PBEsol+DMFT run on AuPt2Fe in P4/mmm, tetragonal, (110)-oriented surface, 5.9 Å thick film finished: largest local d moment surviving at long times in the paramagnet = 2.973 Bohr magnetons, largest instantaneous d-shell magnetic moment = 3.103 Bohr magnetons
GGA-PBEsol run on MgGaAs in C2, (001) surface, 15.0 Å film (remark: doubtful: the cell's symmetry or starting geometry may have kept it from a lower structure) finished: workfunction = 3.41 eV
r²SCAN+D3(BJ)-ATM run on Zn2CdMgTe4 in R3m, rhombohedral, (11-20)-oriented surface, 6.6 Å thick film finished: electron affinity (EA) = 3.38 eV
LDA run on Nb3Br8 in P-3m1, sheet, 1 layer finished: workfunction = 4.67 eV
r²SCAN run on ZnPt2Rh in I4/mmm, tetragonal finished: D(E) averaged from about 0.4 eV below to about 0.4 eV above E_F = 0.726 states/eV per atom, spin polarization near the Fermi level = 13.15 %, maximum atom-resolved spin moment = 0.729 Bohr magnetons
r²SCAN run on PdNbZr2 in P4/mmm, tetragonal, (110)-oriented surface, 4.7 Å thick film finished: computed bandgap energy = 0.00 eV
r²SCAN+rVV10 run on Ti3WNi2 in P4/mmm, (101) surface, 11.7 Å film finished: workfunction = 4.21 eV
SevenNet-l3i5 (machine-learned potential) run on tungsten digermanide in I4/mmm, tetragonal, Mg_Ge defect, site fraction 1/18 finished: substitution energy E_sub = -0.28 eV